compound & space group & functional & result \\
\hline
CsCePdCl6 & C2 & r²SCAN+U & mean Bader effective charge QB of Cs 0.91 e; mean Bader effective charge QB of Ce 2.09 e; mean Bader effective charge QB of Pd 0.68 e; mean Bader effective charge QB of Cl -0.61 e \\
Ta6Nb5Sb (tantalum niobium antimonide) & Immm & r2SCAN & mean Bader effective charge QB of Ta 0.01 e; mean Bader effective charge QB of Nb 0.19 e; mean Bader effective charge QB of Sb -1.02 e \\
NiPtTe2 (nickel platinum telluride) & P3m1 & r²SCAN+rVV10 & mean Bader effective charge QB of Ni 0.10 e; mean Bader effective charge QB of Pt -0.50 e; mean Bader effective charge QB of Te 0.20 e \\
intermetallic Mg2AlSn & I4/mmm & r2SCAN & mean Bader effective charge QB of Mg 1.48 e; mean Bader effective charge QB of Al -1.03 e; mean Bader effective charge QB of Sn -1.94 e \\